| Compound | Space group | Case | Functional | Result |
|---|---|---|---|---|
| As1 Nb1 Zr1 | I4/mmm | -1.6% (001) biaxial strain | PET-OMAD-S (machine-learned potential) | ΔE vs. the undeformed cell 7.068 meV/atom; mean in-plane normal stress in the tension-positive convention -4.241 GPa |
| Be1 Cd1 S4 Zn2 | R3m | +3% (0001) biaxial strain, out-of-plane dimension fixed | r2SCAN meta-GGA | ΔE vs. the undeformed cell 17.16 meV/atom; mean in-plane normal stress in the tension-positive convention 4.387 GPa |
| ordered Mg₀.₂₅Cd₀.₇₅S₀.₇₅Se₀.₂₅ | P3m1 | +2.4% (0001) biaxial strain, out-of-plane dimension fixed | r2SCAN meta-GGA | ΔE vs. the undeformed cell 11.38 meV/atom; mean in-plane normal stress in the tension-positive convention 2.826 GPa |
| ordered Si₀.₅Ge₀.₂₅Sn₀.₂₅ | Fmm2 | uniaxial [001] strain of +1% | GFN1-xTB (tight binding) | ΔE vs. the undeformed cell 0.411 meV/atom; uniaxial stress (+ tensile, − compressive) 0.522 GPa |
| Ba3 Mo1 O6 | C2/m | +1.5% (001) biaxial strain | SevenNet-l3i5 (machine-learned potential) | ΔE vs. the undeformed cell 2.428 meV/atom; mean in-plane normal stress in the tension-positive convention 1.450 GPa |
| In3Al2P3Sb2 | R3m | +1.5% shear strain between [11-20] and [0001] | SevenNet-0 (machine-learned potential) | ΔE vs. the undeformed cell 0.294 meV/atom; τ_shear 0.218 GPa |
| beta-silicon nitride | - | +1.5% (0001) biaxial strain | r2SCAN+rVV10 | ΔE vs. the undeformed cell 8.215 meV/atom; mean in-plane normal stress in the tension-positive convention 8.664 GPa |
| Mo4 Nb1 Si1 | Amm2 | uniaxial [001] strain of -1% | PET-OMat-S (machine-learned potential) | ΔE vs. the undeformed cell 0.642 meV/atom; uniaxial stress (+ tensile, − compressive) -1.381 GPa |
| roquesite (copper indium sulfide) | - | +3% (001) biaxial strain | r2SCAN+D3(BJ)-ATM | ΔE vs. the undeformed cell 8.038 meV/atom; mean in-plane normal stress in the tension-positive convention 2.007 GPa |
| Cs3TlF4 | R3m | -2% biaxial strain in the (0001) plane | DFT (PBEsol) | ΔE vs. the undeformed cell 2.094 meV/atom; mean in-plane normal stress in the tension-positive convention -0.660 GPa |
| As2 B3 Sb1 | Imm2 | uniaxial [010] strain of +3% | DFT-LDA | ΔE vs. the undeformed cell 10.75 meV/atom; uniaxial stress (+ tensile, − compressive) 7.657 GPa |
| Ac1 Hg1 I1 O6 | P312 | +3% (0001) biaxial strain, out-of-plane dimension fixed | r2SCAN+D3(BJ) | ΔE vs. the undeformed cell 25.51 meV/atom; mean in-plane normal stress in the tension-positive convention 8.180 GPa |
| AgTaO3 | C2/m | -0.8% biaxial strain in the (010) plane | PET-OMAD-S (machine-learned potential) | ΔE vs. the undeformed cell 1.022 meV/atom; mean in-plane normal stress in the tension-positive convention -1.413 GPa |
| Al2 In1 P3 | I4̄m2 | +2% (001) biaxial strain, out-of-plane dimension fixed | DFT (PBEsol) | ΔE vs. the undeformed cell 9.374 meV/atom; mean in-plane normal stress in the tension-positive convention 3.291 GPa |
| ordered In₀.₅Ga₀.₅BiS | Cm | [001], [010] shear strain component = +3.38% | DFT-LDA | ΔE vs. the undeformed cell 1.739 meV/atom; τ_shear 0.616 GPa |
| Au1 Ca2 Cu1 P2 | P6̄m2 | +0.5% (101̄0) biaxial strain | SevenNet-0 (machine-learned potential) | ΔE vs. the undeformed cell 0.264 meV/atom; mean in-plane normal stress in the tension-positive convention 0.420 GPa |